First-principles data

the reaction Mo(CH2CHCH2)Cp(CO)2* → MoCp(CO)2* + CH2CHCH2* on Mo(110) precovered with 4.6 O per nm² (1.75 nm² cell) was studied in optB88-vdW//rev-vdW-DF2 (remark: the same calculation in rev-vdW-DF2 missed its lab check on clean surfaces' barriers; the clean surface's value is doubtful), where its energy of the transition state less that on the clean surface, both relative to the gas equals 0.72 eV. Within r²SCAN+rVV10, a C atom (in C12H10Co2O6; bonded to H, C and 2 Co) of reacted dicobalt hexacarbonyl tert-butylacetylene (rearranged) on (-111)-oriented monoclinic ZrO2 after surface hydroxylation (4.5 × 10¹⁴ OH/cm² in bridging sites) (at a coverage of 0.75/nm²) (remark: other products may be lower) is found to have a bond length C-H of 1.09 Å, a bond length C-C of 1.42 Å, a shortest bond length C-Co of 1.93 Å, a longest bond length C-Co of 1.98 Å and a height above the adsorbate-free surface's top heavy atom of 3.5 Å.